Simulation summary

HSE06 predicts that Cs4Na2Li2TeSe3 in Fmm2 (remark: doubtful: it includes the strain energy of another functional's geometry) has a ΔH<sub>mix</sub> relative to Cs<sub>2</sub>NaLiTe<sub>2</sub> (P-4m2) and Cs<sub>2</sub>NaLiSe<sub>2</sub> (P-4m2) of 8.751 meV atom⁻¹.